We ran WC on AgTlSiSe<sub>4</sub> [I-4] (remark: doubtful: the gap is so narrow that the bands may be inverted) and found that its hole conductivity effective mass (directional harmonic mean) is 0.160 m0. When Zn<sub>4</sub>Mg<sub>2</sub>Se<sub>4</sub>TeS [Cm] is calculated with DFT-PBEsol (remark: doubtful), the hole conductivity effective mass (directional harmonic mean) is 0.423 m0. When CaSc2ZrO6 [R-3] is calculated with r2SCAN+rVV10 (remark: doubtful), the hole conductivity effective mass (directional harmonic mean) is 1.226 m0. We ran DFT-PBEsol on La<sub>2</sub>YAlO<sub>6</sub> [R-3] and found that its hole conductivity effective mass (directional harmonic mean) is 1.397 m0, its Hill-averaged shear modulus G<sub>H</sub> is 50.31 GPa, its Hill-averaged Young's modulus is 136.2 GPa, its stiffness matrix element C11 is 271.4 GPa and its stiffness matrix element C12 is 120.5 GPa. When LiAg<sub>2</sub>La<sub>3</sub>O<sub>6</sub> [C2/m] is calculated with DFT-PBEsol (remark: doubtful), the hole conductivity effective mass (directional harmonic mean) is 1.772 m0. We ran r2SCAN+D3(BJ) on TiZr<sub>2</sub>Se<sub>3</sub>S<sub>3</sub> [P1] and found that its hole conductivity effective mass (directional harmonic mean) is 0.514 m0. When gallium arsenate (GaAsO<sub>4</sub>) [I-4] is calculated with TASK, the hole conductivity effective mass (directional harmonic mean) is 4.274 m0. When lithium gallium selenide (LiGaSe<sub>2</sub>) [I-42d] is calculated with SOGGA, the hole conductivity effective mass (directional harmonic mean) is 0.430 m0. We ran r2SCAN+SOC on GaAl<sub>4</sub>N<sub>2</sub>P<sub>3</sub> [I-4m2] (remark: doubtful: the gap is so narrow that the bands may be inverted) and found that its hole conductivity effective mass (directional harmonic mean) is 0.335 m0. We ran DFT-PBEsol on cadmium cyanamide (CdCN<sub>2</sub>) [I-4m2] and found that its hole conductivity effective mass (directional harmonic mean) is 0.895 m0, its Hill-averaged shear modulus G<sub>H</sub> is 9.52 GPa, its Hill-averaged Young's modulus is 27.23 GPa, its stiffness matrix element C11 is 83.28 GPa and its stiffness matrix element C12 is 24.46 GPa. When Zn2SnTeSe3 [Cm] is calculated with HISS+SOC, the hole conductivity effective mass (directional harmonic mean) is 0.292 m0 and the formation energy referenced to the P-42m phases of Zn<sub>2</sub>SnSe<sub>4</sub> and Zn<sub>2</sub>SnTe<sub>4</sub> is 10.88 meV/atom. We ran MS1 on Sb2SSe2 [C2/m] (remark: doubtful) and found that its hole conductivity effective mass (directional harmonic mean) is 0.379 m0. We ran TASK on Zn<sub>3</sub>PI<sub>3</sub> [Pm] and found that its hole conductivity effective mass (directional harmonic mean) is 0.481 m0. We ran DFT (LDA) on SnGe<sub>4</sub>S<sub>2</sub>Se<sub>3</sub> [R3m] (remark: doubtful: the gap is so narrow that the bands may be inverted) and found that its hole conductivity effective mass (directional harmonic mean) is 0.200 m0. When Sr2HgO3 [I4/mmm] is calculated with PBEsol+U, the hole conductivity effective mass (directional harmonic mean) is 0.710 m0. We ran MGGAC on LaPtI [P-3m1] (remark: doubtful) and found that its hole conductivity effective mass (directional harmonic mean) is 0.929 m0. We ran DFT-r2SCAN on Li<sub>2</sub>Sr<sub>2</sub>PSb [P-6m2] and found that its hole conductivity effective mass (directional harmonic mean) is 0.296 m0. We ran DFT (LDA) on SrCdO2 [R-3m] (remark: doubtful) and found that its hole conductivity effective mass (directional harmonic mean) is 0.945 m0. When MgCdZn<sub>3</sub>Se<sub>5</sub> [R3m] is calculated with DFT-r2SCAN, the hole conductivity effective mass (directional harmonic mean) is 0.410 m0. When Ca<sub>2</sub>ICl<sub>3</sub> [Cm] is calculated with r2SCAN+D3(BJ) (remark: doubtful), the hole conductivity effective mass (directional harmonic mean) is 1.101 m0. When sodium tellurate (Na<sub>2</sub>TeO<sub>4</sub>) [I-42m] is calculated with r2SCAN+D3(BJ)-ATM (remark: doubtful), the hole conductivity effective mass (directional harmonic mean) is 7.302 m0. When Na<sub>2</sub>AcYTe<sub>3</sub>S [Pm] is calculated with DFT-HSE06, the hole conductivity effective mass (directional harmonic mean) is 0.469 m0. When AgCd<sub>2</sub>GaO<sub>4</sub> [Pmn2<sub>1</sub>] is calculated with DFT-r2SCAN (remark: doubtful), the hole conductivity effective mass (directional harmonic mean) is 3.304 m0. When CdN<sub>6</sub> [C2] is calculated with DFT-r2SCAN, the hole conductivity effective mass (directional harmonic mean) is 2.368 m0.